clean (0001) surface of ruthenium, reaction MoCl5 → MoCl4* + Cl* at a full inhibitor layer of pyridine (bound by pyridine → pyridine*; 2.5 per nm²), less one molecule per cell,, cell footprint 1.57 nm², gas pressure set to 10 Pa by transition-state theory on rev-vdW-DF2//r²SCAN+rVV10 (remark: not checked against measurements; with estimated vibrations) → Arrhenius activation energy of the reaction from the adsorbed state (400 °C) 0.16 eV, log10 of the rate constant of the reaction from the adsorbed state in s⁻¹ (400 °C) 12.0, log10 of the reverse rate constant in s⁻¹ (400 °C) 9.5, log10 of the forward rate per site in s⁻¹, ignoring the reverse reaction (400 °C) 4.1
bare wz-ZnO(10-10), reaction Zn(OCH3)* + CH3OH(g) → Zn(OCH3)2* + H* (on O) at a top Zn atom (originally bonded to 3 O), cell area 1.34 nm² by HSE06-D3(BJ)//r²SCAN+rVV10 (remark: not checked against measurements; a state may be metastable) → reaction energy of the ligand's uptake -1.42 eV